DFT results

| Formula | Space group | Functional | Ni 3d electron count per atom (filled states) | Band center ε_3d − EF of occupied Ni states [eV] | Cu 3d electron count per atom (filled states) | Band center ε_3d − EF of occupied Cu states [eV] |
|---|---|---|---|---|---|---|
| Sr8NiCu2 | C2/m | r2SCAN+rVV10 | 9.2 | -1.47 | 9.9 | -2.91 |